Calculated properties

Crystal, Space group, System, Method, Remark, Result
CoAgCu3, "R3m, no. 160", -, BEEF-vdW, -, formation energy 0.17 eV per atom
Y5ScSb6, "C2/m, no. 12", "biaxial ε_∥ = -0.75%, (001) plane", DFT-r2SCAN, -, lattice constant a 7.488 Å; lattice constant b 12.97 Å; lattice constant c 7.589 Å; density 5.824 g/cm³; mean distance to the nearest neighbour 3.033 Å; shortest distance from Sc to its first shell of neighbours 3.001 Å
Y3ZnGa2, "I4/mmm, no. 139", "(001) plane strained biaxially by +3%, remaining dimensions unchanged", DFT-PBEsol, -, "density of states within about 0.4 eV of the Fermi level 0.622 states/eV per atom; energy relative to the unstrained cell 17.24 meV/atom; mean in-plane stress, positive in tension 4.234 GPa"
AgAuZnSiS4, "I-4, no. 82", -, DFT-HSE06, doubtful, hole mass (harmonic mean over directions) 1.009 m_e